* amorphous SiO2 with 4.1×10¹⁴ OH/cm², reaction O-H* + SiH2I2 → O-SiHI2* + H2 at a full inhibitor layer of (dimethylamino)trimethylsilane (bound by SiMe3(NMe2) + H* → SiC3H9* + C2H7N; 2.8 per nm²), less one molecule per cell,, 1.45 nm² cell: rev-vdW-DF2//r2SCAN+rVV10 (remark: not checked against measurements; one patch of a glass that a learned potential made; the slab has a lower form) reaction energy (from the separated reactants to the adsorbed products) -0.67 eV, reaction energy (from the separated reactants to the separated products) -0.60 eV